{"formula": "Zr6C2O", "sg": "P-31m", "xc": "MACE-MPA-0 (machine-learned potential)", "ΔHf [eV atom⁻¹]": -1.0}
{"formula": "BaGa2Se2Te2", "sg": "Cccm, no. 66", "xc": "HISS", "calculated band gap Eg [eV]": 2.2}
{"formula": "CsKMg2As2", "sg": "P4mm, no. 99", "xc": "LDA", "orientationally averaged effective hole mass (harmonic average) [m_e]": 0.569}
{"formula": "Cu2InScSe3S", "sg": "P1, no. 1", "xc": "PBEsol", "remark": "doubtful", "low-frequency dielectric constant": 13}
{"formula": "Ru3ZnSiGe", "sg": "I4/mmm, no. 139", "xc": "HSE06", "density of states within about 0.4 eV of the Fermi energy [states/eV per atom]": 0.385}
{"formula": "Au2Ga2GeO6", "sg": "C2/m, no. 12", "case": "at 9 GPa", "xc": "PBEsol", "frequency of the lowest Γ-point optical mode (negative values denote imaginary frequencies) [1/cm]": 89.07}
{"formula": "In3GaTe2Se2", "sg": "R3m, no. 160", "case": "+2.25% shear strain between [1-100] and [11-20]", "xc": "PBE0+SOC", "calculated band gap Eg [eV]": 0.9}
{"formula": "MgLu3N", "sg": "Pm-3m, no. 221", "xc": "HSE06", "ΔHf [eV atom⁻¹]": -0.8}
{"formula": "Ta2V2GeSi", "sg": "P4mm, no. 99", "xc": "r2SCAN", "volume [Å3/atom]": 15}
{"formula": "IrAg7", "sg": "Fm-3m, no. 225", "case": "+3% biaxial strain in the (001) plane, other dimensions held", "xc": "r2SCAN", "frequency of the lowest Γ-point optical mode (negative values denote imaginary frequencies) [1/cm]": 60.45}
{"formula": "NaO", "sg": "P63/mmc", "xc": "HSE06", "calculated band gap Eg [eV]": 3.9}
{"formula": "CaAgCuSi2", "sg": "I-4m2, no. 119", "xc": "AM05", "ΔHf [eV atom⁻¹]": -0.4}